Simulation summary

Mg2LaBiO6 in R-3; PBEsol; static dielectric constant ε0: 17.2
Cs3RbCu2P2 (cesium rubidium copper phosphide) in Pm; r2SCAN (remark: doubtful); static dielectric constant ε0: 12.5
NaAuCdSiS2Se2 in P1; PBEsol; static dielectric constant ε0: 10.4
SiO2 in P21/c; r2SCAN+D3(BJ)-ATM; static dielectric constant ε0: 4.1 [lab value: SiO2 (amorphous): static permittivity 3.9 (298 K)]